{"formula": "hydroxylated m-HfO2(-111) slab with 2.3 singly coordinated and 2.3 bridge-bonded OH groups per nm² of surface", "case": "O atom (bonded to H and P; donating an H bond to O; O-P 1.56 Å) of intact adsorbed BuPO3H2, 0.76 nm⁻² coverage", "xc": "HSE06 ΔSCF on r2SCAN+rVV10 geometries", "remark": "not checked against measurements; at best metastable, as a reacted form is lower", "core-level O 1s binding-energy shift (relative to O bonded to H and P in gaseous BuPO3H2) [eV]": -1.60}
{"formula": "amorphous InGaZnO4 (cooled at 3 K/ps)", "case": "O atom (neighbours Ga at 1.91 Å (which has 5 O), Ga at 1.92 Å (5 O), Zn at 1.94 Å (4 O); 2.79 Å from the defect) at an O vacancy holding one H (charge +1; as H on metal; the missing O was bonded to 1 Ga and 3 Zn; nearest metals Ga at 1.8 Å, Zn at 1.9 Å, Zn at 2.9 Å, Zn at 3.1 Å and Ga at 3.3 Å)", "xc": "r2SCAN ΔSCF", "remark": "not checked against measurements; a learned potential made the glass; includes a lasting rearrangement of the glass; without the cell's charged background, about 0.2 eV higher per unit of positive charge", "core-electron binding energy shift ΔCEBE of O 1s from the O mean in the defect-free film [eV]": 0.30}
{"formula": "amorphous InGaZnO_x (In/Ga/Zn molar ratio 2/1/1)", "case": "O atom (neighbours Zn at 1.96 Å (which has 4 O), In at 2.10 Å (6 O), In at 2.12 Å (5 O), In at 2.30 Å (6 O)), defect-free, melt-quenched sample 4", "xc": "r2SCAN ΔSCF", "remark": "not checked against measurements; a learned potential made the glass", "core-electron binding energy shift ΔCEBE of O 1s from the O mean in the defect-free film [eV]": -0.26}
{"formula": "a-SiO2 (4.1 F/nm²)", "case": "O atom (in C4H12HfO4; bonded to C and Hf, and to Si of the surface) of reacted Hf(OMe)4 (split into C3H9HfO3 (on O) and CH3O (on Si)), 0.69 nm⁻² coverage", "xc": "HSE06 ΔSCF on r2SCAN+rVV10 geometries", "remark": "not checked against measurements; one small patch, and a learned potential made the glass; the surface is metastable, as it has a lower form; other products may be lower", "O 1s binding energy shift relative to O bonded to C and Hf in gas-phase Hf(OMe)4 [eV]": 2.01}
{"formula": "rutile GeO2", "sg": "P4_2/mnm, no. 136", "case": "Al on the Ge site complexed with interstitial H, charge 0, atom: O with 2 Ge at 1.86 to 1.87 Å and 1 Al at 1.88 Å, 1.9 Å from the defect", "xc": "HSE06 ΔSCF on r2SCAN geometries", "remark": "such values missed their lab check", "O 1s core-level binding energy shift from the defect-free crystal [eV]": -0.43}
{"formula": "monoclinic HfO2(001) between TaC(001) electrodes", "case": "O atom (bonded to 2 Hf at 2.03 to 2.04 Å and 1 Ta at 2.14 Å; 2.1 Å into the monoclinic HfO2(001) from the electrode's outer plane) in a stack", "xc": "LAK ΔSCF on r2SCAN geometries", "remark": "atoms' shifts narrowly missed their lab check; one small model of the interface; the shift's zero is unsure by a few tenths of an eV", "O 1s binding energy shift relative to the average in monoclinic HfO2(001) at 3 to 5.5 Å from the metal [eV]": -0.79}
{"formula": "clean α-Al2O3(0001)", "case": "O atom (bonded to H and C) of intact adsorbed EtCOOH, 0.73 nm⁻² coverage", "xc": "PBEsol ΔSCF on r2SCAN+rVV10 geometries", "remark": "not checked against measurements; at best metastable, as a reacted form is lower; less sure, as electrons probably drifted into a level that the hole pulls down", "core-level O 1s binding-energy shift (relative to O bonded to H and C in gaseous EtCOOH) [eV]": 0.92}
{"formula": "amorphous Ga-Zn oxide (Ga:Zn = 1:1)", "case": "O atom (neighbours Ga at 1.81 Å (which has 4 O), Ga at 1.93 Å (5 O), Zn at 1.94 Å (4 O)), defect-free, quenched sample 2", "xc": "HSE06 ΔSCF on r2SCAN geometries", "remark": "not checked against measurements; a learned potential made the glass", "core-electron binding energy shift ΔCEBE of O 1s from the O mean in the defect-free film [eV]": -0.26}
{"formula": "CoSi2(111) without adsorbates, its outer trilayer consisting of one Co plane between two Si planes", "case": "O atom (bonded to C, and to Si of the surface; accepting an H bond from O) of intact adsorbed hexafluoroacetylacetone (enol), 0.91 nm⁻² coverage", "xc": "RPBE ΔSCF on r2SCAN+rVV10 geometries", "remark": "not checked against measurements", "core-level O 1s binding-energy shift (relative to O bonded to C in gaseous Hhfac, after adding the adsorbate-free surface's work function) [eV]": -2.22}
{"formula": "c-In2O3", "case": "C on the O site complexed with interstitial H, charge -1, atom: O with 4 In at 2.09 to 2.36 Å, 2.8 Å from the defect", "xc": "PBEsol ΔSCF on r2SCAN geometries", "remark": "such values missed their lab check", "O 1s core-level binding energy shift from the defect-free crystal [eV]": -0.74}
{"formula": "amorphous InGaZnO_x (In/Ga/Zn molar ratio 5/1/6)", "case": "O atom (neighbours Zn at 1.92 Å (which has 5 O), In at 2.04 Å (6 O), In at 2.09 Å (6 O); 3.72 Å from the defect) at interstitial H (charge -1; as H on metal; nearest metals Zn at 1.7 Å, Zn at 1.8 Å, In at 2.6 Å, In at 2.9 Å and Ga at 3.0 Å)", "xc": "LAK ΔSCF on r2SCAN geometries", "remark": "not checked against measurements; a learned potential made the glass; usually not the lowest form at this charge; without the cell's charged background, about 0.2 eV higher per unit of positive charge", "core-electron binding energy shift ΔCEBE of O 1s from the O mean in the defect-free film [eV]": -0.29}